1. the aqueous equilibrium [V(H2O)6]³⁺ + C5H7O2⁻ ⇌ [V(C5H7O2)(H2O)4]²⁺ + 2 H2O, ligand, in any protonation state: acetylacetonate: PBE0-D3(BJ)/SMD//B3LYP-D4 with no outer waters (remark: the same calculation in ωB97M-V/SMD missed its lab check; the method's mean absolute error on like measurements is 10.0 log units) log10 of the binding constant at 25 °C 27.2
2. amorphous In-Zn oxide (In:Zn = 1:5), Zn atom (bonded to 4 O; 3.44 Å from the defect) at interstitial H (charge +1; as a hydroxyl; nearest metals Zn at 2.4 Å, Zn at 2.4 Å, Zn at 2.5 Å, In at 2.7 Å and Zn at 2.7 Å): LAK on r2SCAN geometries (remark: such values missed their lab check; a learned potential made the glass) quadrupole coupling C_Q of ⁶⁷Zn -15.1 MHz
3. initially bare Ru(10-10), after adsorbing 8.7 S per nm², 0.92 nm² cell: RPBE//r2SCAN+rVV10 (remark: r2SCAN+rVV10 missed its lab check on level shifts; r2SCAN+rVV10's magnetism here may be an artefact) work function 5.02 eV, change in work function from the unmodified surface 0.46 eV
4. bare Cu(111), N atom (in NH2; bonded to 2 H, and to 2 Cu of the surface; one of 2 alike) of the adsorbed product of the step N2H4 → NH2* + NH2* (N2H4 dissociates at its N-N bond), coverage 1.14 per nm²: r2SCAN ΔSCF on r2SCAN+rVV10 geometries (remark: not checked against measurements; the product may have lower forms) core-level N 1s binding-energy shift (relative to N bonded to 2 H and N in gaseous N2H4, after adding the adsorbate-free surface's work function) -3.55 eV, initial-state part of the N 1s shift (relative to N bonded to 2 H and N in gaseous N2H4, after adding the adsorbate-free surface's work function) 0.62 eV, final-state (screening) part of the N 1s shift (relative to N bonded to 2 H and N in gaseous N2H4, after adding the adsorbate-free surface's work function) -4.17 eV
5. a CuInP2S6-type monolayer of CuLaP2S6, relaxed from a polar start, dipole pointing down: PBEsol (remark: the same calculation in r2SCAN+rVV10 missed its lab check; another form is lower than the polar one) height of the mobile cation above the layer's middle 1.277 Å
6. zinc-blende SiGe in F-43m, Pt on Si's site, an ordered alloy, charge +1, spin 1/2, about C3v symmetry, nucleus: Ge with 4 Si at 2.40 Å, 6.01 Å from the atom with the most spin, mean of 3 alike: r2SCAN on HSE06 geometries (remark: sensitive to the k-mesh) net spin on the atom (in its Voronoi cell) 0.027 electrons
7. TiSi2 in Cmcm, P migration by the interstitial mechanism, at rest P takes a site of Si and pushes that atom out, in the fastest direction, along [001]: PBEsol + harmonic transition-state theory on rescaled r2SCAN geometries and vibrations (remark: not checked against measurements; the lowest interstitial has a host atom off its site, which may take a high barrier to reach; in the undisturbed crystal it would dissolve less, bind to vacancies more strongly and perhaps move faster; one saddle of the network is mostly a move of host atoms, with an assumed prefactor; a lower path may have been missed; most of the impurity would be trapped at vacancies, so a measured diffusivity would be lower; reaching this path from the most stable site may cost more) log10 of the diffusivity in m²/s (100 °C) -17.6, log10 of the diffusivity in m²/s (400 °C) -13.1, log10 of the diffusivity in m²/s (800 °C) -11.0, activation energy of diffusion (Arrhenius slope at 400 °C) 0.75 eV, log10 of the diffusion prefactor D0 in m²/s (400 °C) -7.4
8. Ta diffusion in bulk fcc Ir: PBEsol (remark: the same calculation in r2SCAN missed its lab check) energy of the substitutional Ta above the most stable state of Ta there 0.00 eV, energy of the pair of substitutional Ta and a vacancy on Ir sites above the most stable state of Ta there 1.79 eV
9. ScAl in Pm-3m, Mn diffusion via vacancies, Al-site substitutional–vacancy pair, vacancy also on the Al site: RPBE on r2SCAN geometries (remark: not checked against measurements) solute-vacancy binding energy (positive if they attract) 0.01 eV
10. the gas-phase dissociative ionization e⁻ + LaH(NEtMe)2 → LaH(NEtMe) + NEtMe⁺ (rearranged) + 2 e⁻: B2GP-PLYP-D3(BJ)//ωB97X-D3(BJ) (remark: not checked against measurements) thermochemical threshold energy at 0 K 8.76 eV
11. Ge on Si's site near the interface of HfO2/SiO2 on Si(001), amorphous HfO2 side of the first SiO2/HfO2 boundary, interface 2, depth 0.2 Å, site coordinated to 4 O: TASK (remark: one site in one model; shallow levels aren't counted) stable charge across the gap of Si 0.00 e
12. the gas-phase reaction Mo((CH3)3CN)2(N(CH3)2)2 + SiH3OH → Mo((CH3)3CN)2(N(CH3)2)(OSiH3) + HN(CH3)2, second reactant: a molecular model of a lone silanol, in its smallest model; surface modeled: silica: ωB97X-D3(BJ) reaction entropy at 298 K and 1 bar -8.7 J/(mol K), zero-point contribution to the reaction enthalpy 7.5 kJ/mol
13. the reaction WBr5* + AlH2* → WBr4* + AlH2Br* on W(110): RPBE//rev-vdW-DF2 (remark: the path may rise further; a much lower path may exist; only an estimate, as no saddle converged; further bonds break past the saddle) activation barrier from the separately adsorbed reactants 3.19 eV
14. SiH2(NEt2)2 adsorbed on Ge(100)-(2×1), with one Cl on each dimer atom, undissociated, 0.39 molecules/nm²: r2SCAN+rVV10 deformation energy of the surface 0.00 eV, deformation energy of the adsorbate 0.02 eV, interaction energy of the deformed adsorbate and surface -0.53 eV, nonlocal dispersion term of the adsorption energy -0.37 eV
15. amorphous indium zinc oxide with an atomic In:Zn ratio of 1:1, In atom (bonded to 6 O; 2.64 Å from the defect) at interstitial H (charge +1; as a hydroxyl; nearest metals Zn at 2.5 Å, Zn at 2.6 Å, Zn at 2.6 Å, In at 2.6 Å and In at 2.8 Å): LAK on r2SCAN geometries (remark: such values missed their lab check, which had only other elements; a learned potential made the glass) quadrupole coupling C_Q of ¹¹⁵In -266 MHz
16. (110)-oriented silicon with hydrogen surface termination outside the reaction site, band of the bend of SiH bonded to three Si (4 modes per cell) beside the reacting site before the step SiH2Cl2(g) → SiH2Cl* + Cl* (at two bonded surface atoms (bare Si and bare Si)), computational cell 1.3 nm² in area: PBEsol harmonic wavenumber (intensity-weighted mean) 592 cm-1
17. Al2Sc in Fd-3m, free-standing 1.16 nm thick (110) film, 9 atomic layers, both faces Al-terminated, 300 K, current along [1-10]: RPBE on rescaled r2SCAN geometries (remark: not checked against measurements) ballistic conductance per width 6.36 G₀/nm, ballistic conductance per cross-sectional area 0.421 ×10¹⁵ S/m², ratio to the bulk's ballistic conductance per area 0.789, ratio to the bulk's conductivity (at the same constant relaxation time) 0.705
18. amorphous indium zinc oxide with an atomic In:Zn ratio of 2:1, In atom (bonded to 5 O and 1 H; to 6 O without the defect; 2.02 Å from the defect) at an O vacancy holding one H (charge +1; as H on metal; the missing O was bonded to 3 In; nearest metals In at 2.0 Å, In at 2.3 Å, In at 3.4 Å, In at 3.6 Å and In at 3.8 Å): HSE06 on r2SCAN geometries (remark: such values missed their lab check, which had only other elements; a learned potential made the glass) quadrupole coupling C_Q of ¹¹⁵In -137 MHz
19. (0001) surface of fluorinated α-Al2O3, 15.3 F atoms/nm², ligand transfer F* + SiCl(CH3)3 → Cl* + SiF(CH3)3, which hands Cl to a top Al atom (originally bonded to 3 O and 3 F), periodic surface cell, 1.37 nm² in area: ωB97M-V//r2SCAN+rVV10 (remark: not checked against measurements) adsorption energy before reaction (negative if bound) -0.35 eV, reaction energy (from the separated reactants to the separated products, in the surface's lowest form found) 0.69 eV
20. Cl2 adsorbed on bare wurtzite-phase ZnO(10-10), coverage 0.75 per nm², reacted: split into 2 × Cl (on Zn), 1 Cl-Cl bond opened: r2SCAN+rVV10 (remark: not checked against measurements; other products may be lower) reactive adsorption energy from the gas (negative if exothermic) -1.52 eV
21. In-Ga-Zn oxide (amorphous, 1:1:2 metal atomic ratio), In atom (bonded to 5 O; to 6 O without the defect; 2.31 Å from the defect) at an O vacancy (charge +2; the missing O was bonded to 2 In and 2 Zn; nearest metals Zn at 2.3 Å, In at 2.3 Å, In at 2.4 Å, Zn at 2.9 Å and Zn at 3.2 Å): LAK on r2SCAN geometries (remark: such values missed their lab check, which had only other elements; a learned potential made the glass; includes a lasting rearrangement of the glass) quadrupole coupling C_Q of ¹¹⁵In -294 MHz
22. clean (110) surface of InP, surface In atom (bonded to 3 P, and to C of the adsorbate; level with the adsorbate-free surface's top heavy atom) beside the adsorbed product of the step InMe3 → InMe2* + Me*, adsorbed at an areal density of 0.68/nm²: r2SCAN on r2SCAN+rVV10 geometries (remark: the product may have lower forms) Bader charge of In (ground state) 1.02 e, Bader charge of In (with the core hole, counting its charge) 1.20 e
23. gas-phase dissociation NbF5(NHMe2)⁻ → NbF4(NHMe2) + F⁻: ωB97M-V//ωB97X-D3(BJ) (remark: not checked against measurements) dissociation energy at 0 K 3.48 eV
24. Ti(CH3)Cl3(ads) → TiCl3(ads) + CH3(ads) on Al3Ti(110) (Al termination, Al precoverage 17.1 nm⁻²), slab area 1.4 × 10⁻¹⁴ cm² per cell: rev-vdW-DF2 (remark: this method missed its lab check on clean surfaces' barriers; the path may rise further; only an estimate, as no saddle converged) activation barrier from the adsorbed reactant 0.14 eV, energy of the transition state relative to the gas-phase reactant -0.33 eV